Calculated properties

crystal  symmetry  system  functional  remark  result
Mg2Rh3In  #123  (1 1 0) slab, 4.4 Å film  PBEsol  -  DOS within ~0.2 eV of EF 1.411 states/eV per atom
NaZnCdInS4  Cm  -  r2SCAN  -  cell volume per atom 24.2 Å³/atom
BaSrIrGa  #160  -  r2SCAN  -  E_f -0.48 eV/atom
Hf2Nb2TiC5  #160  tantalum-for-titanium substitution (Ta_Ti), 1 in 4  LDA  doubtful: it includes the strain energy of another functional's geometry  substitution energy E_sub 0.12 eV
Heusler Co2FeSi  -  tungsten-for-iron substitution (W_Fe), 1 in 8  LDA  doubtful  spin polarisation near the Fermi level -54.93 %
ordered MnBr0.25Cl0.25I2.5  #44  -  rev-vdW-DF2  -  DOS within ~0.4 eV of EF 0.628 states/eV per atom; spin polarisation near the Fermi level 71.74 %; highest spin moment of any atom 3.717 μ_B
L12 VPd3  -  -  HSE06  doubtful: it includes the strain energy of another functional's geometry  E_f -0.44 eV/atom
ordered Sr4Te1.5Se1.5  #12  -  HSE06  doubtful: it includes the strain energy of another functional's geometry  E_f -1.74 eV/atom